Computed values

HSE06@PBE gives InAl3P3Sb in Pmm2 (+2% uniaxial strain along [001], other dimensions held) a theoretical minimum vertical band gap of 1.548 eV. r2SCANh+SOC gives GeH₂Cl₂ in C2/m a theoretical minimum vertical band gap of 3.969 eV. hybrid DFT (HSE06) gives CsKCu2C4 in P4/mmm (on the lattice of KRbCu2C4) a theoretical minimum vertical band gap of 2.712 eV and a median photon energy hν for optical transitions of 6.010 eV. DFT (r2SCAN) predicts that AlPO₄ (aluminum phosphate) in P6₄22 (under biaxial strain of -1% in the (0001) plane) has a theoretical minimum vertical band gap of 6.259 eV.